C3Cl3N3 [C2/c]; rVV10; cell parameter a 12.77 Å; b 7.361 Å; lattice constant c 7.369 Å; mass density 2.044 g/cm^3; mean distance to the closest neighbouring atom 1.467 Å; lattice parameter β (conventional cell) 120.1 °